In<sub>2</sub>GaPSb<sub>2</sub> [I-4m2, #119], neutral gallium on the antimony site (GaSb), 30-atom cell, from the pure elements / DFT (r2SCAN) / energy of formation: 1.30 eV
Pb<sub>3</sub>Sn<sub>3</sub>S<sub>2</sub>Se<sub>4</sub>(10-10) [P-3m1, #164], 3.6 Å film / HISS / calculated VBM–CBM gap: 1.40 eV
BiInSb<sub>2</sub>Se<sub>6</sub> [Cm, #8], 2D sheet, 1 layer / r2SCAN+D3(BJ) / CBM effective mass: 0.17 m_0
La2CuNiRu2Ge4 [C222] / r2SCAN+rVV10 / atomic volume: 18.1 Å³ per atom
TiMnTe<sub>4</sub> [P-3m1, #164], bismuth substituting for titanium (BiTi), 1 in 4 / rVV10 / density of electronic states g(E) within roughly 0.4 eV on either side of the Fermi level: 0.585 states/eV per atom / spin polarization ratio near the Fermi energy: -9.73 % / M<sub>tot</sub> per cell: 11.64 Bohr magnetons / largest atomic spin magnetic moment: 3.274 Bohr magnetons
Ti<sub>2</sub>MnCo<sub>6</sub>As<sub>6</sub> [R-3, #148] / BEEF-vdW / calculated VBM–CBM gap: 0.00 eV
ordered In<sub>0.375</sub>Ga<sub>0.625</sub>As [Pm, #6], neutral indium vacancy (VIn) (site 1 of 3), 32-atom cell, from the pure elements / r2SCAN+rVV10 (remark: doubtful) / energy of formation: 3.40 eV
CaCdI4 [C2/m], sheet, 2 layers / DFT-LDA (remark: doubtful) / CBM effective mass: 0.34 m_0